r2SCAN predicts that Li on Al's site next to Si on Al's site in wurtzite AlN (space group P63mc) (charge 0, C1 symmetry, local vibrational mode: the highest of 2, mainly a stretch of N-Si) (remark: may lie within the host's longitudinal optical band) has an isotopic shift Δν in the harmonic approximation (³⁰Si relative to ²⁸Si at the Si atom of the defect) of -5.7 cm⁻¹. r2SCAN predicts that the Al(Ga)–V(Ga) pair in wurtzite GaN (charge -1, C1 symmetry, local vibrational mode: the highest of 5, mainly a stretch of N-Al) has an isotopic shift in harmonic frequency on replacing ¹⁴N with ¹⁵N at a site 1.81 Å from the defect's Al of -20.5 cm⁻¹. r2SCAN predicts that the La(Hf)–H(i) pair in o-HfO2 (space group Pca21, No. 29) (charge -2, C1 symmetry, local vibrational mode: the 3rd highest of 3) has a change in harmonic wavenumber upon deuteration at the defect's H site of -299.2 cm⁻¹, a harmonic H/D frequency ratio with the defect's H replaced by D of 1.350 and a harmonic wavenumber shift Δν for ¹⁸O-for-¹⁶O substitution at one oxygen atom 2.21 Å from the defect's hydrogen of -1.9 cm⁻¹. r2SCAN predicts that the P(Ge)–F(i) pair in zinc-blende SiGe (an ordered alloy, charge 0, C3v symmetry, local vibrational mode: the highest of 5, mainly a stretch of Si-F) has a Δω_harm (²⁸Si→³⁰Si, one Si at 1.76 Å from defect F) of -4.3 cm⁻¹. r2SCAN predicts that B on Ga's site next to Cu on Ga's site in zinc-blende GaAs (space group F-43m) (charge -2, Cs symmetry, local vibrational mode: the 3rd highest of 3) has a Δω_harm (¹¹B→¹⁰B at defect B) of 21.3 cm⁻¹. r2SCAN gives the Al(Sc)–N(O) pair in cubic Sc2O3 (charge +4, C1 symmetry, local vibrational mode: the highest of 6 found about its light atoms) (remark: its lab check passed, but had no case like this) a change in harmonic vibrational frequency on ¹⁵N labelling of the ¹⁴N atom of the defect of -25.3 cm⁻¹. r2SCAN predicts that the Si(Ga)–V(Ga) pair in zinc-blende GaP (space group F-43m, No. 216) (charge -2, Cs symmetry, local vibrational mode: the 3rd highest of 4) has an isotopic shift Δν in the harmonic approximation (³⁰Si relative to ²⁸Si at the Si atom of the defect) of -7.5 cm⁻¹. r2SCAN gives interstitial O next to interstitial O in α-Al2O3 (space group R-3c) (charge +2, C1 symmetry, local vibrational mode: the highest of 2, mainly a stretch of O-O) (remark: its lab check passed, but had no case like this) a change in harmonic vibrational wavenumber when oxygen-18 replaces both oxygen-16 atoms of the defect of -31.3 cm⁻¹ and a harmonic ¹⁶O → ¹⁸O isotope shift for an O atom 1.34 Å from the defect O atom of -32.1 cm⁻¹.